DFT results

Compound & Case & Theory & Remark & Result \\
\hline
amorphous Y2Si2O7 & one Ar atom, at one cell's bottleneck, in a ring of 3 Y, 3 Si and 6 O atoms, centred 1.81 Å from the nearest atom of the undisturbed glass, closest contact Ar to O 2.54 Å & transition-state theory on r2SCAN+rVV10 & not checked against measurements; a learned potential made the glass; bonds of the glass change; uncertain by an order of magnitude or more; a real film may be far more permeable & log10 of the permeability in mol/(m s Pa) (that cell's, dilute gas, 25 °C) -82.3; log10 of the permeability in mol/(m s Pa) (that cell's, dilute gas, 200 °C) -57.2; log10 of the permeability in mol/(m s Pa) (that cell's, dilute gas, 400 °C) -44.4; log10 of the permeability in mol/(m s Pa) (that cell's, dilute gas, 900 °C) -31.6 \\
atomic H adsorbed on Ru(10-15) precovered with 5.9 CO per nm² & 1.69 nm² cell & RPBE//rev-vdW-DF2 & the same calculation in rev-vdW-DF2 missed its lab check on clean surfaces & formation energy (against H2(g)) -0.42 eV \\